{"formula": "wurtzite AlN", "sg": "P63mc", "case": "Zr on Al's site next to Zr on Al's site, charge +1, spin 1/2, about Cs symmetry, nucleus: Al with 4 N at 1.86 to 1.91 Å, 3.11 Å from the atom with the most spin", "xc": "r2SCAN on HSE06 geometries", "quadrupole coupling eQVzz/h of ²⁷Al [MHz]": -3.46, "net spin on the atom (in its Voronoi cell) [electrons]": 0.058}
{"formula": "2H-molybdenum diselenide", "case": "Sc_Mo defect", "xc": "DD-RSH-CAM", "remark": "less sure for a partly filled d or f shell; this method missed its lab check", "transition level above valence band (0/-1) [eV]": 0.30, "transition level below conduction band (0/-1) [eV]": 1.09, "transition level above valence band (-1/-2) [eV]": 0.79, "transition level below conduction band (-1/-2) [eV]": 0.59}
{"formula": "In2O3 (amorphous)", "case": "O atom (bonded to 4 In; 3.32 Å from the defect) at interstitial H (charge +1; as a hydroxyl; nearest metals In at 2.6 Å, In at 2.6 Å, In at 2.6 Å, In at 2.7 Å and In at 2.8 Å)", "xc": "LAK on r2SCAN geometries", "remark": "such values missed their lab check; a learned potential made the glass", "quadrupole coupling C_Q of ¹⁷O [MHz]": 1.79}
{"formula": "rutile TiO2", "sg": "P42/mnm", "case": "Re on Ti's site, net spin 2 μB at charge +1 and 3 μB at charge 0, in a metastable form at charge +1", "xc": "r²SCAN", "remark": "depends on the cell's size; the host also self-traps holes; such values missed their lab check", "emission width at 0 K (hole capture at charge 0) [eV]": 0.44}
{"formula": "zinc-blende boron nitride", "case": "Va_B-C_N complex, charge 0, spin 1, about C3v symmetry, nucleus: B with 4 N at 1.53 to 1.58 Å, 1.53 Å from the atom with the most spin, mean of 3 alike", "xc": "HSE06", "remark": "in a test radical the isotropic part was over 25% off the all-electron value", "isotropic ¹¹B hyperfine coupling a [MHz]": -8.22, "axial ¹¹B hyperfine coupling b (A∥ = a + 2b) [MHz]": 1.19}
{"formula": "F-43m ZnSe host with bromine incorporated at 1.56% of the selenium lattice positions (3.4×10²⁰ cm⁻³)", "case": "periodically repeated neutral dopants, lattice constants fixed at the undoped r2SCAN values, no SOC", "xc": "TASK on r2SCAN geometries", "remark": "not checked against measurements", "Fermi level above the conduction band edge (undoped host with as many electrons in jellium) [eV]": 0.770}
{"formula": "hydrogenated amorphous silicon carbonitride (SiCN:H) with 21% H (modelled as Si46N32C26H28)", "case": "reaction Si-H + HBr → Si-Br + H2 of one molecule with one Si-H bond, at one 1.49 Å bond picked for a low transition state, with the attacked Si bonded to H at 1.49, N at 1.81, C at 1.94 and C at 2.13 Å, and the leaving H to 1 Si", "xc": "PBE0-D3(BJ) on r2SCAN+rVV10 geometries", "remark": "the same calculation in r2SCAN+rVV10 missed its lab check on reaction energies; the glass is a bond-switching model; this glass's gap and easiest reactions may be those of defects", "reaction energy (from the free gas and the empty glass, with the by-product removed to the gas, negative if favourable) [eV]": -0.84}
{"formula": "AlAs (F-43m) with Cd on 3.12% of the Al sites (6.8×10²⁰ cm⁻³)", "case": "periodic array of neutral dopants, at the undoped r2SCAN lattice, no spin-orbit coupling", "xc": "TASK on r2SCAN geometries", "remark": "not checked against measurements; the mass is rough, as the band is strongly mixed", "band velocity relative to the undoped band's (corrected for the array's band folding, at the Fermi surface)": 0.95}
{"formula": "bare Ge(100), with buckled dimers (p(2×2))", "case": "band of the Ge-Si stretch of Si bonded to three C and Ge (mixed with the motion of the slab's own bonds; one mode per cell) at the reacting site after the step SiMe3(NMe2) → SiMe3* + NMe2*, 1.3 nm² cell", "xc": "PBEsol", "remark": "not checked against measurements; the product may have lower forms", "infrared intensity (per cell, field normal to the surface) [km/mol]": 1.6}
{"formula": "conversion of WCl5(g) + 5/6 B2H6(g) into W(s) + 5/3 BCl3(g) + 5/2 H2(g)", "xc": "ωB97M(2) with measured sublimation enthalpies", "remark": "the same calculation in ωB97M-V missed its lab check", "reaction enthalpy at 298 K [eV]": -2.11}
{"formula": "hydroxylated monoclinic HfO2 (001) facet with 7.6 μ-OH groups per nm²", "case": "N atom (in C4H12HfN2; bonded to 2 C and Hf) of the adsorbed product of the step O-H* + O-Hf(NMe2)3* → (O)2Hf(NMe2)2* + HNMe2 (earlier: Hf(NMe2)4 binds at O-H and loses NMe2 as HNMe2), at a coverage of 0.95/nm²", "xc": "PBEsol ΔSCF on r2SCAN+rVV10 geometries", "remark": "its lab check passed, but had no case like this; the product may have lower forms", "core-level N 1s binding energy (from the vacuum level of the adsorbate-free surface, calibrated to one measured line) [eV]": 403.05}
{"formula": "m-HfO2 (001) slab in vacuum (P21/c, 6 cation layers)", "case": "2×1 cell, bare faces, 2 neodymium in place of hafnium and 1 oxygen vacancy per 53 Å² cell, dopants in the first cation layer from the surface", "xc": "LDA on r2SCAN+rVV10 geometries", "remark": "the same calculation in r2SCAN+rVV10 missed its lab check; includes a lasting rearrangement of the host; the doped film is only metastable with the dopants in the middle", "segregation energy from the film's middle (negative if favorable) [eV per Nd]": -1.664}